First-principles data

With r2SCAN+rVV10, we obtain for GaN in the NaCl (B1) structure containing 4.17% beryllium and 4.17% silicon on the metal sites (fully relaxed Ga44Be2Si2N48 supercell, one special quasi-random structure) an effective coordination number of N of 5.6 and a mean bond length of N of 2.070 Å.